Computed values

r2SCAN+rVV10 predicts that La3NiBi (Pnma) has an electrons per atom (filled shells, La 5d) of 2.2, a band centre from the Fermi level (filled shells, La 5d) of -1.81 eV, an electrons per atom (filled shells, La 4f) of 0.2, a band centre from the Fermi level (filled shells, La 4f) of -1.71 eV, an electrons per atom (filled shells, Ni 3d) of 8.7 and a band centre from the Fermi level (filled shells, Ni 3d) of -2.45 eV. r²SCAN gives KBa2P5O15 (Pc) an electrons per atom (filled shells, O 2p) of 5.1 and a band centre from the valence band top (filled shells, O 2p) of -2.66 eV. r2SCAN+rVV10 predicts that Cd2AuGaTe4 (I-42m) has an electrons per atom (filled shells, Ga 4p) of 1.9, an electrons per atom (filled shells, Te 5s) of 1.8, a band centre from the valence band top (filled shells, Te 5s) of -11.48 eV, an electrons per atom (filled shells, Te 5p) of 4.7 and a band centre from the valence band top (filled shells, Te 5p) of -2.80 eV. r2SCAN+rVV10 gives C11H11N3O6S (Cc) an electrons per atom (filled shells, C 2p) of 2.7, a band centre from the valence band top (filled shells, C 2p) of -5.08 eV, an electrons per atom (filled shells, H 1s) of 0.6, a band centre from the valence band top (filled shells, H 1s) of -6.61 eV, an electrons per atom (filled shells, O 2p) of 4.7 and a band centre from the valence band top (filled shells, O 2p) of -3.73 eV. r2SCAN+U predicts that NiAl2O4 (Cm) has an electrons per atom (filled shells, Ni 3d) of 8.2, a band centre from the valence band top (filled shells, Ni 3d) of -2.79 eV, an electrons per atom (filled shells, Al 3p) of 0.7, a band centre from the valence band top (filled shells, Al 3p) of -5.24 eV, an electrons per atom (filled shells, O 2p) of 5.2 and a band centre from the valence band top (filled shells, O 2p) of -4.03 eV. r2SCAN+rVV10 predicts that C14H15FO3S (P-1) has an electrons per atom (filled shells, S 3p) of 4.0, a band centre from the valence band top (filled shells, S 3p) of -2.08 eV, an electrons per atom (filled shells, F 2p) of 5.3 and a band centre from the valence band top (filled shells, F 2p) of -6.00 eV. r²SCAN gives CaIn3Sn (Cmcm) an electrons per atom (filled shells, In 5s) of 1.3, a band centre from the Fermi level (filled shells, In 5s) of -4.89 eV, an electrons per atom (filled shells, In 5p) of 1.9, a band centre from the Fermi level (filled shells, In 5p) of -3.31 eV, an electrons per atom (filled shells, Sn 5s) of 1.5 and a band centre from the Fermi level (filled shells, Sn 5s) of -7.13 eV. r2SCAN+rVV10 gives RbGdHgSe3 (Cmcm) an electrons per atom (filled shells, Rb 4p) of 6.0, a band centre from the valence band top (filled shells, Rb 4p) of -10.59 eV, an electrons per atom (filled shells, Gd 5d) of 1.9, an electrons per atom (filled shells, Gd 4f) of 7.1, a band centre from the valence band top (filled shells, Gd 4f) of -4.61 eV and an electrons per atom (filled shells, Hg 5d) of 9.9. r²SCAN predicts that La8Te (P-62m) has an electrons per atom (filled shells, La 5d) of 2.3, a band centre from the Fermi level (filled shells, La 5d) of -0.91 eV, an electrons per atom (filled shells, La 4f) of 0.1, a band centre from the Fermi level (filled shells, La 4f) of -0.65 eV, an electrons per atom (filled shells, Te 5s) of 1.6 and a band centre from the Fermi level (filled shells, Te 5s) of -12.07 eV. r2SCAN+rVV10 gives KPb2Cl6 (P4_2/mnm) an electrons per atom (filled shells, K 3p) of 6.0, a band centre from the Fermi level (filled shells, K 3p) of -11.84 eV, an electrons per atom (filled shells, Pb 6s) of 1.8, a band centre from the Fermi level (filled shells, Pb 6s) of -6.29 eV, an electrons per atom (filled shells, Pb 6p) of 1.3 and an electrons per atom (filled shells, Cl 3p) of 5.5. r2SCAN+rVV10 gives Cs2K2TiO4 (I-42m) an electrons per atom (filled shells, Cs 5p) of 5.9, a band centre from the valence band top (filled shells, Cs 5p) of -7.52 eV, an electrons per atom (filled shells, K 3p) of 6.0, a band centre from the valence band top (filled shells, K 3p) of -12.04 eV, an electrons per atom (filled shells, Ti 3d) of 2.2 and a band centre from the valence band top (filled shells, Ti 3d) of -1.44 eV. r²SCAN gives LiGaSi2O6 clinopyroxene (C2/c) an electrons per atom (filled shells, Ga 4s) of 0.5, a band centre from the valence band top (filled shells, Ga 4s) of -6.12 eV, an electrons per atom (filled shells, Ga 4p) of 0.8, a band centre from the valence band top (filled shells, Ga 4p) of -3.97 eV, an electrons per atom (filled shells, Si 3p) of 0.9 and a band centre from the valence band top (filled shells, Si 3p) of -4.36 eV. r²SCAN gives Pd6Zn2Bi (C2/m) an electrons per atom (filled shells, Pd 4d) of 9.5, a band centre from the Fermi level (filled shells, Pd 4d) of -2.70 eV, an electrons per atom (filled shells, Zn 3d) of 10, a band centre from the Fermi level (filled shells, Zn 3d) of -7.17 eV, an electrons per atom (filled shells, Bi 6s) of 1.8 and a band centre from the Fermi level (filled shells, Bi 6s) of -11.30 eV. r²SCAN gives La3AgSn3 (C2/m) an electrons per atom (filled shells, La 5d) of 2.1, a band centre from the Fermi level (filled shells, La 5d) of -1.77 eV, an electrons per atom (filled shells, La 4f) of 0.1, a band centre from the Fermi level (filled shells, La 4f) of -1.43 eV, an electrons per atom (filled shells, Ag 4d) of 9.7 and a band centre from the Fermi level (filled shells, Ag 4d) of -5.18 eV. r2SCAN+rVV10 gives SrPuI4 (C2/m) an electrons per atom (filled shells, Pu 6d) of 1.6, an electrons per atom (filled shells, Pu 5f) of 6.0, a band centre from the Fermi level (filled shells, Pu 5f) of -0.49 eV, an electrons per atom (filled shells, I 5p) of 5.4 and a band centre from the Fermi level (filled shells, I 5p) of -4.67 eV. r²SCAN gives LaY2Cu4Ga2 (C2/m) an electrons per atom (filled shells, La 5d) of 2.3, a band centre from the Fermi level (filled shells, La 5d) of -1.98 eV, an electrons per atom (filled shells, La 4f) of 0.2, a band centre from the Fermi level (filled shells, La 4f) of -1.85 eV, an electrons per atom (filled shells, Y 4d) of 2.0 and a band centre from the Fermi level (filled shells, Y 4d) of -2.01 eV. r²SCAN gives NbVNi14 (P4/mmm) an electrons per atom (filled shells, Nb 4d) of 4.4, a band centre from the Fermi level (filled shells, Nb 4d) of -3.69 eV, an electrons per atom (filled shells, V 3d) of 3.9, a band centre from the Fermi level (filled shells, V 3d) of -2.73 eV, an electrons per atom (filled shells, Ni 3d) of 8.8 and a band centre from the Fermi level (filled shells, Ni 3d) of -2.26 eV. r²SCAN gives BaPd5Ga2 (Immm) an electrons per atom (filled shells, Ga 4p) of 2.1 and a band centre from the Fermi level (filled shells, Ga 4p) of -3.52 eV. r²SCAN gives La4GeSiN (Cmcm) an electrons per atom (filled shells, La 5d) of 1.8, a band centre from the Fermi level (filled shells, La 5d) of -2.21 eV, an electrons per atom (filled shells, La 4f) of 0.2, a band centre from the Fermi level (filled shells, La 4f) of -1.88 eV, an electrons per atom (filled shells, Ge 4s) of 1.4 and a band centre from the Fermi level (filled shells, Ge 4s) of -7.85 eV. r²SCAN gives YbBe2H6 (P-1) an electrons per atom (filled shells, Yb 5d) of 1.3, a band centre from the Fermi level (filled shells, Yb 5d) of -5.83 eV, an electrons per atom (filled shells, Yb 4f) of 13.9, a band centre from the Fermi level (filled shells, Yb 4f) of -0.21 eV, an electrons per atom (filled shells, H 1s) of 1.0 and a band centre from the Fermi level (filled shells, H 1s) of -5.92 eV. r2SCAN+U predicts that ScCrO3 (P2_13) has an electrons per atom (filled shells, Sc 3d) of 1.2, a band centre from the valence band top (filled shells, Sc 3d) of -3.38 eV, an electrons per atom (filled shells, Cr 3d) of 4.1, a band centre from the valence band top (filled shells, Cr 3d) of -2.06 eV, an electrons per atom (filled shells, O 2p) of 5.0 and a band centre from the valence band top (filled shells, O 2p) of -3.06 eV. r2SCAN+U predicts that Sn2VF6 (C2/c) has an electrons per atom (filled shells, F 2p) of 5.6 and a band centre from the valence band top (filled shells, F 2p) of -6.00 eV. r²SCAN gives Mg2Rh4GaSn (P4/mmm) an electrons per atom (filled shells, Rh 4d) of 8.6, a band centre from the Fermi level (filled shells, Rh 4d) of -2.51 eV, an electrons per atom (filled shells, Ga 4s) of 1.2, a band centre from the Fermi level (filled shells, Ga 4s) of -7.32 eV, an electrons per atom (filled shells, Ga 4p) of 2.4 and a band centre from the Fermi level (filled shells, Ga 4p) of -3.67 eV. r²SCAN gives Y5Zn4Ga (P4/mmm) an electrons per atom (filled shells, Ga 4p) of 2.4 and a band centre from the Fermi level (filled shells, Ga 4p) of -1.91 eV.